optB86b-vdW predicts that tetragonal CoPt4Ni2Cu (space group P4mm) has a density of states within about 0.2 eV of the Fermi level of 1.172 states/eV per atom, a spin polarisation near the Fermi level of -42.43 % and a largest spin moment on one atom of 1.866 μB.
PBEsol predicts that cubic Sr6AlInO2 (space group Fm-3m) (+1.5% biaxial strain in the (001) plane) has a density of states within about 0.2 eV of the Fermi level of 0.939 states/eV per atom, an energy relative to the unstrained cell of 1.234 meV/atom and a mean in-plane stress, positive in tension of 0.616 GPa.
r2SCAN+SOC predicts that cubic KBaTa2O6 (space group Fm-3m) has a density of states within about 0.2 eV of the Fermi level of 0.166 states/eV per atom.
LDA predicts that cubic SnFe3 (space group Pm-3m) has a density of states within about 0.2 eV of the Fermi level of 0.930 states/eV per atom, a mean Fermi velocity of 2.156 10⁵ m/s, a spin polarisation near the Fermi level of -70.09 %, a shear modulus (Hill average) of 67.75 GPa, a Young's modulus (Hill average) of 181.9 GPa and an elastic constant C11 of 237.9 GPa.
WC gives trigonal TaWNbC3 (space group P3m1) a density of states within about 0.2 eV of the Fermi level of 0.406 states/eV per atom.
r²SCAN gives orthorhombic Cr2TaMoC4 (space group Pmm2) (-1.5% uniaxial strain along [010]) a density of states within about 0.2 eV of the Fermi level of 0.483 states/eV per atom, an energy relative to the unstrained cell of 5.167 meV/atom and a uniaxial stress, positive in tension of -11.02 GPa.
LAK predicts that monoclinic Ti2IrAl5 (space group C2/m) has a density of states within about 0.2 eV of the Fermi level of 0.455 states/eV per atom.
HSE06 gives monoclinic Ta5Cu (space group C2/m) (on the lattice of Mo5Cu) a density of states within about 0.2 eV of the Fermi level of 0.661 states/eV per atom.
AM05 predicts that tetragonal Ba2AuAg3Pb4 (space group P-4m2) has a density of states within about 0.2 eV of the Fermi level of 0.511 states/eV per atom.
r²SCAN gives rhombohedral Au4B (space group R-3m) a density of states within about 0.2 eV of the Fermi level of 0.319 states/eV per atom.
r²SCAN gives cubic MnPtSn (space group F-43m) (on the lattice of UPtSn) a density of states within about 0.2 eV of the Fermi level of 0.605 states/eV per atom, a mean Fermi velocity of 6.687 10⁵ m/s, a spin polarisation near the Fermi level of -20.95 %, a shear modulus (Hill average) of 21.99 GPa, a Young's modulus (Hill average) of 53.30 GPa and an elastic constant C11 of 57.50 GPa.
PBEsol gives tetragonal CdPtPd2 (space group P4/mmm) a density of states within about 0.2 eV of the Fermi level of 0.957 states/eV per atom, a mean Fermi velocity of 3.835 10⁵ m/s, a shear modulus (Hill average) of 47.90 GPa, a Young's modulus (Hill average) of 132.4 GPa, an elastic constant C11 of 230.4 GPa and an elastic constant C12 of 151.1 GPa.
r²SCAN predicts that rhombohedral Zr2Ta3Cr (space group R-3m) (+2.4% uniaxial strain along [1-100]) has a density of states within about 0.2 eV of the Fermi level of 1.338 states/eV per atom, an energy relative to the unstrained cell of 4.850 meV/atom and a uniaxial stress, positive in tension of 3.663 GPa.
HSE06 predicts that orthorhombic Ta3Ni (space group Cmmm) (at 8 GPa) has a density of states within about 0.2 eV of the Fermi level of 0.758 states/eV per atom and a mean Fermi velocity of 4.346 10⁵ m/s.
r²SCAN gives hexagonal YbCuGe (space group P63/mmc) a density of states within about 0.2 eV of the Fermi level of 0.580 states/eV per atom.
optB86b-vdW predicts that hexagonal SnSi2 (space group P6/mmm) has a density of states within about 0.2 eV of the Fermi level of 0.577 states/eV per atom, a mean Fermi velocity of 10.47 10⁵ m/s and an energy relative to the C2/m structure of 105.0 meV/atom.